DFT results

DFT (r2SCAN) run on rhombohedral Ga4Al3N3Sb4 (R3m) finished: density = 5.131 g/cm³, mean distance to the nearest neighbour = 2.201 Å, lattice constant a = 3.817 Å, lattice constant c = 68.41 Å, mean distance from the N site to its 4 nearest neighbours = 2.157 Å
hybrid DFT (HSE06) run on rhombohedral ZnSc4As4S (R3m) finished: density = 3.570 g/cm³, mean distance to the nearest neighbour = 2.545 Å, lattice constant a = 4.213 Å, lattice constant c = 52.37 Å, mean distance from the Sc site to its 4 nearest neighbours = 2.613 Å
DFT (r2SCAN) run on Co2Ni3Pt5Cu6 (P1), P1 order with 47% unlike pairs finished: density = 13.54 g/cm³, mean distance to the nearest neighbour = 2.522 Å, lattice constant a = 4.553 Å, lattice constant b = 5.326 Å, lattice constant c = 9.204 Å
hybrid DFT (HSE06) run on triclinic AlSbSSe3 (P1) finished: density = 3.840 g/cm³, mean distance to the nearest neighbour = 2.346 Å, lattice constant a = 6.044 Å, lattice constant b = 6.149 Å, lattice constant c = 6.443 Å, mean distance from the Sb site to its 4 nearest neighbours = 2.461 Å
HSE06+D3 run on HgI (I4/mmm) finished: density = 7.306 g/cm³, mean distance to the nearest neighbour = 2.678 Å, lattice constant a = 5.045 Å, lattice constant c = 11.70 Å, mean distance from the I site to its first shell of neighbours = 2.733 Å; vs measured: density = 7.7 g/cm³ (tetragonal), a = 4.92, c = 11.6 Å (moschelite)
DFT (PBEsol) run on tetragonal MnAgGa2 (P4/mmm) finished: density = 8.683 g/cm³, mean distance to the nearest neighbour = 2.616 Å, lattice constant a = 2.723 Å, lattice constant c = 7.795 Å, mean distance from the Ag site to its 12 nearest neighbours = 2.846 Å
hybrid DFT (HSE06) run on triclinic Ag2CdBr2I2 (P1) finished: density = 4.795 g/cm³, mean distance to the nearest neighbour = 2.718 Å, lattice constant a = 6.221 Å, lattice constant b = 6.378 Å, lattice constant c = 7.767 Å, mean distance from the Cd site to its 4 nearest neighbours = 2.724 Å
hybrid DFT (HSE06) run on tetragonal Cs2BaCdAs2 (I4mm) finished: density = 4.726 g/cm³, mean distance to the nearest neighbour = 3.201 Å, lattice constant a = 10.49 Å, lattice constant c = 17.01 Å
DFT (r2SCAN) run on FeSnPb (Ima2), spins alternating (110) planes finished: density = 9.958 g/cm³, mean distance to the nearest neighbour = 2.824 Å
DFT (r2SCAN) run on tetragonal Sr2SnMg2Se5 (I4mm) finished: density = 4.563 g/cm³, mean distance to the nearest neighbour = 2.768 Å, lattice constant a = 4.232 Å, lattice constant c = 29.96 Å, mean distance from the Sr site to its 6 nearest neighbours = 3.038 Å
DFT (r2SCAN) run on rhombohedral In4Al3P5Bi2 (R3m) finished: density = 6.137 g/cm³, mean distance to the nearest neighbour = 2.670 Å, lattice constant a = 3.791 Å, lattice constant c = 72.60 Å, mean distance from the Al site to its first shell of neighbours = 2.576 Å
DFT (r2SCAN) run on Ba2C2Cl (C2/c) finished: density = 4.191 g/cm³, mean distance to the nearest neighbour = 2.267 Å, lattice constant a = 15.43 Å, lattice constant b = 4.579 Å, lattice constant c = 7.673 Å, β of the conventional cell = 102.4 °
DFT (PBEsol) run on monoclinic Ag2NiAu9 (C2/m) finished: density = 17.27 g/cm³, mean distance to the nearest neighbour = 2.806 Å, lattice constant c = 4.965 Å, β of the conventional cell = 90.34 °, mean distance from the Ni site to its 12 nearest neighbours = 2.822 Å
DFT (r2SCAN) run on rocksalt yttrium monoarsenide finished: density = 5.504 g/cm³, mean distance to the nearest neighbour = 2.913 Å, lattice constant a = 5.826 Å, mean distance from the As site to its 6 nearest neighbours = 2.913 Å; vs measured: density = 5.59 g/cm³ (cubic), a = 5.786 Å (NaCl type)
DFT (r2SCAN) run on cubic Sr2FeNbO6 (strontium iron niobate) (Fm-3m) finished: density = 5.542 g/cm³, mean distance to the nearest neighbour = 2.146 Å, lattice constant a = 7.955 Å, mean distance from the Fe site to its 6 nearest neighbours = 2.001 Å
DFT (r2SCAN) run on tetragonal Ti5W4Al (P4/mmm) finished: density = 10.42 g/cm³, mean distance to the nearest neighbour = 2.721 Å, lattice constant a = 3.202 Å, lattice constant c = 15.57 Å, mean distance from the Ti site to its first shell of neighbours = 2.907 Å
hybrid DFT (HSE06) run on tetragonal Cs2NaScCl6 (cesium sodium scandium chloride) (P4/mmm), P4/mmm order with 33% unlike pairs finished: density = 2.971 g/cm³, mean distance to the nearest neighbour = 2.722 Å
DFT (r2SCAN) run on orthorhombic Ti6MnCo (Cmmm) finished: density = 5.536 g/cm³, mean distance to the nearest neighbour = 2.625 Å
DFT (r2SCAN) run on In4Cd3 (R-3m), at 1.5 GPa finished: density = 7.763 g/cm³, mean distance to the nearest neighbour = 3.106 Å, change in volume = -3.754 %
DFT (r2SCAN) run on tetragonal Nb5MoPt4 (P4/mmm) finished: density = 13.28 g/cm³, mean distance to the nearest neighbour = 2.786 Å, lattice constant a = 3.437 Å, lattice constant c = 14.20 Å, mean distance from the Pt site to its 14 nearest neighbours = 2.989 Å
DFT (PBEsol) run on tetragonal ScMnPd6 (P4/mmm) finished: density = 10.34 g/cm³, mean distance to the nearest neighbour = 2.733 Å, lattice constant a = 3.904 Å, lattice constant c = 7.781 Å, mean distance from the Sc site to its 12 nearest neighbours = 2.779 Å
DFT (PBEsol) run on rhombohedral PbZn6Te7 (R3m) finished: density = 5.918 g/cm³, mean distance to the nearest neighbour = 2.659 Å, lattice constant a = 4.312 Å, lattice constant c = 78.01 Å, mean distance from the Zn site to its 4 nearest neighbours = 2.635 Å
DFT (r2SCAN) run on monoclinic Ag4PdCu3 (C2/m) finished: density = 10.11 g/cm³, mean distance to the nearest neighbour = 2.741 Å, lattice constant a = 9.440 Å, lattice constant b = 5.577 Å, lattice constant c = 5.519 Å, β of the conventional cell = 124.5 °
DFT (r2SCAN) run on Ta4IrCd3 (Pmmm) finished: density = 14.65 g/cm³, mean distance to the nearest neighbour = 2.851 Å, lattice constant a = 4.151 Å, lattice constant b = 4.256 Å, lattice constant c = 8.041 Å, mean distance from the Cd site to its 12 nearest neighbours = 2.945 Å